In experiments on Ag (Fm-3m), the Debye temperature is 212 K. PET-OMAD-S (machine-learned potential) gives hcp silver (hexagonal close-packed starting structure) a Debye temperature from elastic constants of 255.5 K.